First-principles data

According to DD-r2SCAN, the Mg–H complex (Mg$_{\mathrm{Sc}}$–H$_{\mathrm{i}}$) in C-type Sc$_2$O$_3$ (in its lowest form at each charge) (remark: the pair may not be bound; its two charges lie on unlike sites or axes; not checked against measurements) has a (0/-2) CTL above the VBM of 4.71 eV, a pressure coefficient of ε(0/-2) − E$_V$ of 10 meV/GPa and a pressure coefficient of the energy separation from the (0/-2) level up to the CBM of -2 meV/GPa.
At the PBEsol on HSE06 geometries level, an O vacancy (charge 0; 4.2 Å into the amorphous Al2O3 from the interface; nearest its centre are Al at 1.5 Å, Al at 1.7 Å and Al at 1.9 Å) in a stack of HfO$_2$ on Al$_2$O$_3$ (both amorphous) (remark: atoms' shifts narrowly missed their lab check; one small model of the interface) shows a mean defect-induced chemical shift of the aluminum 2p binding energy (initial state, 2 atoms at 3.1 Å from the defect centre) of -0.01 eV, a defect-induced O 1s BE shift in the initial-state approximation (one atom, 3.3 Å from the defect center) of -0.04 eV, a defect-induced O 1s BE shift in the initial-state approximation (one atom, 3.4 Å from the defect center) of 0.05 eV and a defect-induced O 1s BE shift in the initial-state approximation (one atom, 3.5 Å from the defect center) of 0.07 eV.
According to LDA, perovskite-phase CaTiO$_3$ with Na occupying 4 of the Ca sites and Nb occupying 4 of the Ti sites in 8 formula units (one quasi-random cell, stress-free, space group P1, pseudocubic axes a ≤ b ≤ c) (remark: not checked against measurements; the perovskite cell's tilts and polarity may come from its cation order; includes local shifts around the defects) has an average a-axis polar displacement of titanium atoms of 0.005 Å, a polar displacement parallel to b averaged over titanium sites of 0.025 Å and an average polar displacement of Ti along c of 0.089 Å.
According to r2SCAN molecular dynamics, the recoil ejection of H from the surface of Si(110), with one H on each top Si atom, then modified (added HF: 1.6 per nm²) (kick along the outward normal to the H atom, which has 1 H-Si bond to the surface and lies 0.71 Å below the highest atom, 1.25 nm² cell at 0 K) (remark: this method missed its lab check on differences between elements' cohesive energies; from the kinematics of one elastic head-on hit from behind, so not a sputtering threshold) has a lowest helium ion kinetic energy that can impart the threshold recoil of 6.72 eV, a lowest neon ion kinetic energy that can impart the threshold recoil of 23.8 eV, a lowest argon ion kinetic energy that can impart the threshold recoil of 45.0 eV, a lowest krypton ion kinetic energy that can impart the threshold recoil of 91.9 eV, a lowest xenon ion kinetic energy that can impart the threshold recoil of 143 eV and a lowest primary electron energy able to impart the threshold recoil of 1.98 keV.